formula & space group & system & functional & remark & defect formation energy of dissolved Ge, chemical potentials fixed by bulk Ge and bulk Nb [eV] \\
\hline
Al3Nb & I4/mmm & Ge incorporated on the Nb sublattice (GeNb) & optB86b-vdW on r2SCAN geometries & not checked against measurements & 3.75 \\